DFT results

[SevenNet-0 (machine-learned potential)] NiFeLi2O4 (I-4m2, #119): compression modulus = 89 GPa